Simulation summary

formula; symmetry; system; method; remark; result; expt.
ReTeSe; F-43m; -; HSE06 with spin-orbit coupling; -; computed band gap 0.4 eV; -
ThRuAsO; P4/nmm; (102) surface; r²SCAN; -; E_vac − EF 3.4 eV; -
Ag2ZnSiO4; I-4, no. 82; -; r²SCAN; -; "volumetric mass density 6.00 g/cm³; ΔE vs. competing phases 14 meV per atom; cohesive energy 4.51 eV per atom"; -
VRu3; Pm-3m; (211) surface; PBEsol; -; E_vac − EF 4.6 eV; -
HgPdPt2S4; P42/mmc, no. 131; -; r²SCAN; -; formation enthalpy -0.4 eV per atom; -
Ni2Be6Si; I41/amd, no. 141; -; r²SCAN; -; cell volume per atom 8 Å3/atom; -
BeCN2; Cmc21, no. 36; -; HSE06; -; cell volume per atom 8 Å3/atom; -
ZrO2; Pbca, no. 61; -; r²SCAN; -; "volumetric mass density 5.11 g/cm³; ΔE vs. competing phases 61 meV per atom; cohesive energy 7.47 eV per atom"; ZrO2 (phase not stated): density = 5.7 g/cm³ (298 K), cohesive energy = 7.6 eV per atom
Na4CaFe3(PO4)4; P2/m, no. 10; -; r²SCAN+U; without LO-TO splitting; ω_max(Γ) 1155 cm-1; -
CdMnS2; P3m1, no. 156; temperature: 300; Boltzmann equation in r²SCAN; without scattering by spins; "κl,avg (300 K, phonon BTE, r2SCAN) 8.35 W/(m K); smallest principal value of the lattice thermal conductivity tensor at 300 K calculated with the r²SCAN functional 5.99 W/(m K); maximum-to-minimum directional phonon thermal conductivity ratio at 300 K from the r²SCAN functional 1.6"; -
Zr7N6H2; R-3m, no. 166; -; r²SCAN; -; cell volume per atom 11 Å3/atom; -
LaPr4GaH4; P-3m1, no. 164; -; PBEsol; -; cell volume per atom 21 Å3/atom; -
Hg3S2O7; C2/c, no. 15; -; rev-vdW-DF2; -; computed band gap 2.2 eV; -
Sr4CdSi7; P3m1, no. 156; -; r²SCAN; -; cell volume per atom 24 Å3/atom; -
Mg3NbN3F; Pmmm, no. 47; -; r²SCAN, from the optical spectrum; -; plasma frequency of the conduction electrons 2.42 eV; -
WIrGa; F-43m, no. 216; -; HSE06; -; computed direct gap Eg^dir 0.53 eV; -